[DFT (r2SCAN)] 4H-SiC, B_i, 4H, q = +1: distance from B to C (the 3 nearest C) = 1.74 Å, stretching force constant between B and C (the 3 nearest C) = 4.1 eV/Å², distance from B to Si (the 3 nearest Si) = 2.21 Å, stretching force constant between B and Si (the 3 nearest Si) = 5.8 eV/Å², distance from B to Si (the 4th to 6th nearest Si) = 2.26 Å, stretching force constant between B and Si (the 4th to 6th nearest Si) = 2.3 eV/Å²